{"compound": "orthorhombic SrYCuSTe2", "space_group": "Cmcm, orthorhombic", "method": "DFT (r2SCAN)", "onset of strong absorption (10 per μm) [eV]": 2.542, "reflectance at 589 nm [%]": 28.35, "refractive index at 589 nm": 3.245, "extinction coefficient at 589 nm": 0.309, "refractive index at 193 nm": 2.039, "extinction coefficient at 193 nm": 1.941}